When the substitutional Al-P pair (both on Ru sites) in Ru in P6₃/mmc (96-site supercell, pair separation 4.25 Å, lattice-site separation 4.27 Å, 3 common host neighbors) is calculated with r2SCAN, the change in relaxation volume upon pair formation is 0.2 Å³, the largest shift in position of any host atom is 0.05 Å, the partial charge on aluminum from Bader analysis is 1.99 e, the shortest aluminum-ruthenium distance is 2.67 Å, the offset Δr(Al) from the lattice site is 0.00 Å and the partial charge on phosphorus from Bader analysis is -0.36 e. When the Zn_{Al}–Va_{O} center in sapphire (Al₂O₃) (charge 0, spin 1/2, about C1 symmetry, nucleus: O with 4 Al at 1.87 to 1.98 Å, 3.9 Å from the atom with the most spin) is calculated with r2SCAN on HSE06 geometries (remark: in a test radical the isotropic part was over 25% off the all-electron value), the ¹⁷O isotropic hyperfine coupling constant is -24.9 MHz and the A_dip(¹⁷O) (A∥ = A_iso + 2A_dip) is -4.98 MHz. When the Ga_{Zn}–Oᵢ center in InGaZnO₄ in P2/m (cation-ordered cell, M = 0 μB at charge +1, M = 1 μB at charge 0, metastable structure in charge state +1) is calculated with r2SCAN (remark: one charge is never the lowest (negative U); the pair isn't bound at some charges; from an extrapolated curve; such values missed their lab check), the energy released on relaxing charge state +1 from the equilibrium geometry of charge state 0 to its own is 1.71 eV and the energy released on relaxing charge state 0 from the equilibrium geometry of charge state +1 to its own is 3.45 eV. When ClF₃ adsorbate on F-modified α-cristobalite SiO₂(101) (F: 4.9 nm⁻²) (associative (non-dissociative) adsorption at 0.61 nm⁻²) is calculated with rev-vdW-DF2//r2SCAN+rVV10 (remark: not checked against measurements), the adsorption energy (negative if bound) is -0.27 eV. We ran HSE06 on an N atom (bonded to 3 Si at 1.75 to 1.88 Å; 2.9 Å from the defect's centre; 2.0 Å into the amorphous Si4O5N2 from the interface) at an N vacancy (charge 0; spin moment 1 μB; 1.6 Å into the amorphous Si4O5N2 from the interface) in a stack of Si₄O₅N₂/Si(001) (remark: one small model of the interface; the carrier is trapped on other atoms nearby) and found that its q_N (IAO, ground state) is -1.08 e. We ran LAK on r2SCAN geometries on an O atom (bonded to 4 In; 3.00 Å from the defect) at an O vacancy (charge 0; the missing O was bonded to 4 In; nearest metals In at 1.7 Å, In at 2.3 Å, In at 2.6 Å, In at 2.7 Å and Ga at 2.9 Å) in amorphous In-Ga oxide (In:Ga = 3:1) (remark: such values missed their lab check; a learned potential made the glass; it may ionize in a larger cell) and found that its ¹⁷O quadrupole coupling C_Q (eQV_zz/h) is 2.74 MHz. We ran r2SCAN on an O vacancy with added N near the interface of Al2O3 on Al0.25Ga0.75N(0001) (1.1 Å into the amorphous Al2O3 from interface 2, the N face, (000-1), of Al0.25Ga0.75N against Al2O3) (remark: one site in one model; the defect moves or rebonds away from this site; not checked against measurements) and found that its final-minus-initial energy of the passivation reaction, exchanging atoms with molecular N₂, at EF = Ev + Eg/2 of Al₀.₂₅Ga₀.₇₅N is -1.37 eV and its ΔE_pass for NH₃ → 3/2 H₂ passivation (exothermic < 0), EF at midgap of Al₀.₂₅Ga₀.₇₅N is -0.38 eV. We ran r2SCAN+rVV10 on a reorganized form of the bare monoclinic ZrO₂ (001) facet after removal of 0.9 O/nm² and addition of 2 Br in place of each (1.07 nm² supercell) and found that its valence-band maximum (VBM) of the upper half-slab on the absolute vacuum scale is -7.76 eV and its conduction band minimum of the slab's upper half relative to vacuum is -3.82 eV.